| formula | case | theory | Curie-Weiss temperature from energy mapping [K] | magnon band width W_mag (fit to spin configurations) [meV] |
|---|---|---|---|---|
| half-Heusler LiMnAs | transition: Néel | r²SCAN fit to orders | -1112 | 56 |